formula	symmetry	experimental value	theory	formation energy from the elements [eV atom⁻¹]
calcium ferrite-type Al2CaO4	Pnma	Al2CaO4 (P21/c): formation enthalpy = -2326.3 kJ/mol (298.15 K)	r2SCAN meta-GGA	-3.29
CsO3RbTe	P63	-	DFT (PBE)	-1.45
Cu2O7P2	C2/m	-	DFT (PBEsol)	-1.61
As2CsNaPd	Cmcm	-	HSEsol	-0.61
AlNiScV	F-43m	-	DFT (PBE)	-0.27
IrPTi	F-43m	-	r2SCAN meta-GGA	-1.06
Al4PaTh3	Pm	-	r2SCAN meta-GGA	-0.25
Sn2P2Se6	C2/m	-	optB86b-vdW	-0.20
Li3MnNi3O8	C2/m	-	r²SCAN+U	-1.57
Fe2MnN4Si	Pmn21	-	r2SCAN meta-GGA	-0.56
Ca2ClO4V	Pbcm	-	r2SCAN meta-GGA	-3.08
AcAuN	P21/c	-	r²SCAN+rVV10	-0.89
AcCl3	P63/m	-	r²SCAN+rVV10	-2.96
FeLi4O5	P-1	-	r2SCAN meta-GGA	-1.75
MnO3Sr	Pnma	-	r²SCAN+U	-2.52
K3SiCl6	C2/m	-	r²SCAN+rVV10	-1.88
Al4Ba3	I4/mmm	-	r2SCAN meta-GGA	-0.22
BLiPd	F-43m	-	r2SCAN meta-GGA	0.00
La2AlO3N	I4mm	-	r²SCANh	-3.08
BiCaNa	P4/nmm	-	r²SCAN+rVV10	-0.83
LiPZr	Pnma	-	r2SCAN meta-GGA	-1.07
F3FeNiO	P-1	-	r²SCAN+rVV10	-2.16
O6UV2	P-1	-	r²SCAN+U	-2.95
L21 Co2FeSn	-	-	r2SCAN meta-GGA	-0.05